Computed values

Calculations on the (11-20) surface of HfTi3C2As2 (P3m1, #156) (4.8-Å-thick slab) with DFT (r2SCAN) yield an electron work function of 4.03 eV.
Calculations on the (11-20) surface of Ti3MoC3N (R3m) (6.0 Å film) with DFT (r2SCAN) yield an electron work function of 3.77 eV.
With AM05, we obtain for the (001) surface of Pd5Al2 (C2/c, #15) (10.7-Å-thick slab) an electron work function of 4.47 eV.
Calculations on the (001) surface of YZr5Zn6 (Immm) (7.1 Å film) with HISS yield an electron work function of 4.20 eV.